## trigonal InS3Si (No. 162), bands: r2scan, direction: fastest, kelvin: 300, field: 100, length: 50
Monte Carlo on r2SCAN's valleys results
peak electron drift velocity: 1.137 10⁷ cm/s
field required for 90% of maximum electron velocity: 52 kV/cm
electron peak-velocity field: 71 kV/cm
drop in electron drift velocity from its peak to its value at twice the peak field: 33 %
electron drift velocity under an applied field of 100 kV/cm: 0.99 10⁷ cm/s
average energy per electron in an electric field of 100 kV/cm: 0.260 eV

## orthorhombic AgGaMg2S4 (No. 31), bands: hse06, direction: fastest, kelvin: 300, field: 100, length: 50
ensemble Monte Carlo (on r2SCAN's valleys corrected by HSE06) results
peak electron drift velocity: 1.79 10⁷ cm/s
field required for 90% of maximum electron velocity: 77 kV/cm
electron peak-velocity field: 100 kV/cm
drop in electron drift velocity from its peak to its value at twice the peak field: 34 %
electron drift velocity under an applied field of 100 kV/cm: 1.79 10⁷ cm/s
average energy per electron in an electric field of 100 kV/cm: 0.259 eV

## cubic Al4AsP3 (No. 215), bands: hse06, direction: fastest, kelvin: 300, field: 100, length: 50, screening: 0.0145
ensemble Monte Carlo (on r2SCAN's valleys corrected by HSE06, with an input set by hand) results
remark: with an input chosen by hand
peak electron drift velocity: 1.43 10⁷ cm/s
electron drift velocity under an applied field of 100 kV/cm: 1.33 10⁷ cm/s
average electron transit velocity for the first 50 nm traveled in a 100 kV/cm field: 1.83 10⁷ cm/s

## cubic Al2CaO4 (No. 227), bands: hse06, direction: fastest, kelvin: 300, field: 300, length: 50
ensemble Monte Carlo (on r2SCAN's valleys corrected by HSE06) results
peak electron drift velocity: 2.38 10⁷ cm/s
field required for 90% of maximum electron velocity: 630 kV/cm
electron peak-velocity field: 840 kV/cm
drop in electron drift velocity from its peak to its value at twice the peak field: 35 %
electron drift velocity under an applied field of 300 kV/cm: 1.57 10⁷ cm/s
average energy per electron in an electric field of 300 kV/cm: 0.079 eV

## β-O2Pt
ensemble Monte Carlo (on r2SCAN's valleys corrected by HSE06) results
remark: still rising where the simulation ends
peak electron drift velocity: 0.56 10⁷ cm/s

## tetragonal Ag2MgS4Si (No. 121), bands: hse06, direction: fastest, kelvin: 300, field: 100, length: 50, mass: 0.28
ensemble Monte Carlo (on r2SCAN's valleys corrected by HSE06, with an input set by hand) results
remark: with an input chosen by hand
peak electron drift velocity: 1.58 10⁷ cm/s
field required for 90% of maximum electron velocity: 87 kV/cm
electron peak-velocity field: 120 kV/cm
drop in electron drift velocity from its peak to its value at twice the peak field: 29 %
electron drift velocity under an applied field of 100 kV/cm: 1.53 10⁷ cm/s
average energy per electron in an electric field of 100 kV/cm: 0.193 eV

## NaSiS2 (P2/m), bands: hse06, direction: fastest, kelvin: 300, field: 100, length: 50
ensemble Monte Carlo (on r2SCAN's valleys corrected by HSE06) results
remark: with couplings borrowed from higher states, still rising where the simulation ends
peak electron drift velocity: 2.07 10⁷ cm/s

## tetragonal BeS4Zn3 (No. 121), bands: hse06, direction: fastest, kelvin: 300, field: 100, length: 50
ensemble Monte Carlo (on r2SCAN's valleys corrected by HSE06) results
peak electron drift velocity: 1.61 10⁷ cm/s
field required for 90% of maximum electron velocity: 66 kV/cm
drop in electron drift velocity from its peak to its value at twice the peak field: 18 %
electron drift velocity under an applied field of 100 kV/cm: 1.60 10⁷ cm/s
average energy per electron in an electric field of 100 kV/cm: 0.249 eV
average electron transit velocity for the first 50 nm traveled in a 100 kV/cm field: 1.71 10⁷ cm/s